initially bare Si(100), with buckled dimers (p(2×2)), then modified (added HF: 0.8 per nm²), recoil ejection of F from the surface, kick along the outward normal to the F atom, which has 1 F-Si bond to the surface and is outermost, 1.18 nm² cell at 0 K, one trajectory after a recoil of 6.822 eV; r2SCAN molecular dynamics; peak restoring force on F 3.91 eV/Å; height of the F atom above its initial position when the force peaks 0.45 Å; ejection angle from the surface normal as the F clears the surface 16 degrees; tangential kinetic energy of the fluorine atom as it breaks free of the surface 0.08 eV; E_kin of the slab at the instant the ejected F clears the surface 0.31 eV; largest slab-atom displacement at the moment the ejected F comes clear 0.52 Å